## amorphous oxide of In and Ga in the atomic ratio 1:5, O atom (bonded to 3 Ga; 3.64 Å from the defect) at an O vacancy (charge 0; the missing O was bonded to 3 Ga; nearest metals Ga at 1.9 Å, Ga at 2.2 Å, Ga at 2.4 Å, Ga at 2.6 Å and Ga at 3.9 Å)
LAK on r²SCAN geometries results
remark: such values missed their lab check; a learned potential made the glass; the sign means little, as η is near 1
quadrupole coupling C_Q of ¹⁷O: 3.84 MHz

## amorphous 2:3:1 indium-gallium-zinc oxide, O atom (bonded to 1 In and 2 Ga; 3.97 Å from the defect) at an O vacancy holding two H (charge +2; as one H on metal and a hydroxyl; the missing O was bonded to 1 In and 2 Ga; nearest metals Ga at 1.9 Å, In at 1.9 Å, Ga at 3.1 Å, Ga at 3.2 Å and Ga at 3.6 Å)
r2SCAN results
remark: such values missed their lab check; a learned potential made the glass; includes a lasting rearrangement of the glass
quadrupole coupling C_Q of ¹⁷O: 4.39 MHz
field-gradient asymmetry η: 0.35

## amorphous 3:2:1 indium-gallium-zinc oxide, O atom (bonded to 3 In at 2.04 to 2.12 Å), quenched structure 5, no defects
LAK on r²SCAN geometries results
remark: such values missed their lab check; a learned potential made the glass
quadrupole coupling C_Q of ¹⁷O: 4.49 MHz

## amorphous In2O3, O atom (bonded to 4 In; 3.35 Å from the defect) at interstitial H (charge -1; as a hydroxyl; nearest metals In at 2.5 Å, In at 2.6 Å, In at 2.8 Å, In at 2.8 Å and In at 3.0 Å)
r2SCAN results
remark: such values missed their lab check; a learned potential made the glass; it may ionize in a larger cell; metals trap two of the electrons, and in HSE06 such forms are almost never as stable as charge +1; includes a lasting rearrangement of the glass
quadrupole coupling C_Q of ¹⁷O: -2.75 MHz
field-gradient asymmetry η: 0.66

## amorphous In-Zn oxide (In:Zn = 2:1), O atom (bonded to 3 In; 2.59 Å from the defect) at an O vacancy holding two H (charge 0; as two H on metals; the missing O was bonded to 4 In; nearest metals In at 1.7 Å, In at 2.4 Å, In at 2.4 Å, In at 2.8 Å and Zn at 3.7 Å)
HSE06 on r²SCAN geometries results
remark: such values missed their lab check; a learned potential made the glass; includes a lasting rearrangement of the glass
quadrupole coupling C_Q of ¹⁷O: 4.65 MHz

## amorphous oxide of In and Zn in the atomic ratio 1:2, O atom (bonded to 2 In and 2 Zn; 3.16 Å from the defect) at interstitial H (charge +1; as a hydroxyl; nearest metals Zn at 2.4 Å, Zn at 2.5 Å, Zn at 2.6 Å, Zn at 2.7 Å and In at 2.7 Å)
LAK on r²SCAN geometries results
remark: such values missed their lab check; a learned potential made the glass
quadrupole coupling C_Q of ¹⁷O: 1.51 MHz

## amorphous oxide of Ga and Zn in the atomic ratio 1:1, O atom (bonded to 2 Ga and 1 Zn at 1.81 to 1.96 Å), quenched structure 5, no defects
LAK on r²SCAN geometries results
remark: such values missed their lab check; a learned potential made the glass
quadrupole coupling C_Q of ¹⁷O: 4.54 MHz

## amorphous oxide of In and Zn in the atomic ratio 5:1, O atom (bonded to 3 In; 4.00 Å from the defect) at an O vacancy holding two H (charge +2; as one H on metal and a hydroxyl; the missing O was bonded to 3 In; nearest metals In at 2.0 Å, In at 2.3 Å, In at 2.7 Å, Zn at 2.8 Å and In at 3.5 Å)
r2SCAN results
remark: such values missed their lab check; a learned potential made the glass
quadrupole coupling C_Q of ¹⁷O: 5.37 MHz
field-gradient asymmetry η: 0.32

## amorphous In-Ga oxide (In:Ga = 1:1), O atom (bonded to 1 In and 2 Ga; 3.43 Å from the defect) at an O vacancy (charge +2; the missing O was bonded to 1 In and 2 Ga; nearest metals Ga at 1.7 Å, Ga at 1.8 Å, In at 2.1 Å, Ga at 2.9 Å and Ga at 3.2 Å)
LAK on r²SCAN geometries results
remark: such values missed their lab check; a learned potential made the glass; includes a lasting rearrangement of the glass
quadrupole coupling C_Q of ¹⁷O: 5.62 MHz

## amorphous oxide of In and Ga in the atomic ratio 3:1, O atom (bonded to 4 In; 3.31 Å from the defect) at an O vacancy (charge +2; the missing O was bonded to 2 In and 1 Ga; nearest metals Ga at 2.3 Å, In at 2.5 Å, In at 2.5 Å, Ga at 2.6 Å and In at 2.9 Å)
r2SCAN results
remark: such values missed their lab check; a learned potential made the glass
quadrupole coupling C_Q of ¹⁷O: -1.74 MHz
field-gradient asymmetry η: 0.41

## amorphous 1:4:1 indium-gallium-zinc oxide, O atom (bonded to 3 Ga; 2.62 Å from the defect) at an O vacancy (charge +2; the missing O was bonded to 2 Ga and 1 Zn; nearest metals Ga at 1.6 Å, Ga at 2.4 Å, Zn at 2.7 Å, Ga at 3.0 Å and Ga at 3.5 Å)
LAK on r²SCAN geometries results
remark: such values missed their lab check; a learned potential made the glass; includes a lasting rearrangement of the glass
quadrupole coupling C_Q of ¹⁷O: 6.42 MHz

## amorphous In-Ga-Zn oxide (In:Ga:Zn = 4:1:1), O atom (neighbours In at 2.14 Å (which has 5 O), In at 2.16 Å (5 O), In at 2.21 Å (5 O), In at 2.23 Å (6 O); 2.68 Å from the defect) at an O vacancy holding one H (charge +1; as H on metal; the missing O was bonded to 4 In; nearest metals In at 2.1 Å, In at 2.2 Å, In at 2.3 Å, In at 2.8 Å and In at 3.8 Å)
r2SCAN results
remark: such values missed their lab check; a learned potential made the glass
quadrupole coupling C_Q of ¹⁷O: -2.54 MHz
field-gradient asymmetry η: 0.52